Simulation summary

formula & symmetry & method & remark & result \\
\hline
Co$_2$C (dicobalt carbide) & Pnnm, #58 & r²SCAN & - & largest site-resolved magnetic moment 0.69 μB; μ$_{0M}$ 0.00 T; absolute spin polarisation at the Fermi level 0.00 %; energy of the lowest non-ferromagnetic order relative to the ferromagnetic state -19 meV per magnetic atom \\
Mo$_2$ZrO$_7$ & Pc, #7 & r²SCAN+rVV10 & - & largest site-resolved magnetic moment 0.19 μB; μ$_{0M}$ 0.00 T; absolute spin polarisation at the Fermi level 0.00 % \\
BiNi$_2$Fe & P$\bar{1}$, #2 & r²SCAN+rVV10 & the magnetic order is undecided & largest site-resolved magnetic moment 3.13 μB; μ$_{0M}$ 0.74 T; absolute spin polarisation at the Fermi level 49 %; energy of the lowest non-ferromagnetic order relative to the ferromagnetic state 0.0 meV per magnetic atom \\
Mn2Rh3O7(OH) & Cm & r²SCAN & the magnetic order is undecided & largest site-resolved magnetic moment 3.01 μB; μ$_{0M}$ 0.00 T; energy of the lowest non-ferromagnetic order relative to the ferromagnetic state -150 meV per magnetic atom \\
NiAl$_2$O$_5$ & C2/c, #15 & r²SCAN+U & - & largest site-resolved magnetic moment 1.67 μB; μ$_{0M}$ 0.00 T; energy of the lowest non-ferromagnetic order relative to the ferromagnetic state -18 meV per magnetic atom \\
Co$_3$Si$_5$ & Cmcm, #63 & r²SCAN & - & largest site-resolved magnetic moment 0.31 μB; μ$_{0M}$ 0.00 T; absolute spin polarisation at the Fermi level 0.00 %; energy of the lowest non-ferromagnetic order relative to the ferromagnetic state -4.1 meV per magnetic atom \\
Cr$_4$Nb$_2$C$_3$ & P$\bar{3}$m1, #164 & r²SCAN & - & largest site-resolved magnetic moment 1.63 μB; μ$_{0M}$ 0.00 T; absolute spin polarisation at the Fermi level 0.00 %; energy of the lowest non-ferromagnetic order relative to the ferromagnetic state -71 meV per magnetic atom \\
Co$_3$ZrGe$_3$ & Cmmm, #65 & r²SCAN & - & largest site-resolved magnetic moment 0.36 μB; μ$_{0M}$ 0.02 T; absolute spin polarisation at the Fermi level 1 % \\
Pd$_2$CoSe$_2$ & Ibam, #72 & r²SCAN & - & largest site-resolved magnetic moment 1.02 μB; μ$_{0M}$ 0.00 T; absolute spin polarisation at the Fermi level 0.00 %; energy of the lowest non-ferromagnetic order relative to the ferromagnetic state -17 meV per magnetic atom \\
Rh$_4$FeCu$_3$O$_9$ & C2/m, #12 & r²SCAN+U & the magnetic order is undecided & largest site-resolved magnetic moment 4.00 μB; μ$_{0M}$ 0.30 T; energy of the lowest non-ferromagnetic order relative to the ferromagnetic state 0.0 meV per magnetic atom \\
MoV$_2$O$_7$ & P2$_1$/c, #14 & r²SCAN+U+rVV10 & the magnetic order is undecided & largest site-resolved magnetic moment 0.86 μB; μ$_{0M}$ 0.00 T; energy of the lowest non-ferromagnetic order relative to the ferromagnetic state -1 meV per magnetic atom \\
Mn$_3$BaS$_4$ & P2/c, #13 & r²SCAN & - & largest site-resolved magnetic moment 4.02 μB; μ$_{0M}$ 0.00 T \\
Li2LaV2O6 & P4/mmm & r²SCAN & - & largest site-resolved magnetic moment 1.09 μB; μ$_{0M}$ 0.00 T; absolute spin polarisation at the Fermi level 0.00 %; energy of the lowest non-ferromagnetic order relative to the ferromagnetic state -40 meV per magnetic atom \\
VRuO$_4$ & I4$_1$md, #109 & r²SCAN+U & - & largest site-resolved magnetic moment 0.89 μB; μ$_{0M}$ 0.19 T; absolute spin polarisation at the Fermi level 61 % \\
Ti$_2$ZrO$_5$ & C2/m, #12 & r²SCAN+U & - & largest site-resolved magnetic moment 0.59 μB; μ$_{0M}$ 0.00 T; energy of the lowest non-ferromagnetic order relative to the ferromagnetic state -48 meV per magnetic atom \\
Co$_2$Sr$_3$O$_5$Br$_2$ & C2, #5 & r²SCAN+U+rVV10 & - & largest site-resolved magnetic moment 2.73 μB; μ$_{0M}$ 0.00 T; energy of the lowest non-ferromagnetic order relative to the ferromagnetic state -165 meV per magnetic atom \\